Computed values

Crystal  Symmetry  Theory  Result
CeTh4O10  I4/mmm  HSE06  mean atomic volume 14.2 Å^3/atom
BaLa2Cu2ZnSb4  I-42d  r2SCAN+rVV10  mean atomic volume 25.3 Å^3/atom
Th2N  R-3m  PBEsol  ρ 11.88 g/cm³; formation energy ΔE_cp relative to the most competing phases 221 meV/atom; electronic density of states at the Fermi level N(E_F) 1.39 per eV per atom
Pt3Cu2ZnH2  P4/mmm  r2SCAN  formation energy from the elements -0.18 eV/atom